Simulation summary

The (11-20) facet of Al2GaLa2Ge (P-6m2, hexagonal) (4.3 Å film) was studied in PBEsol, where its density of states within about 0.2 eV of the Fermi level equals 1.010 states/eV per atom.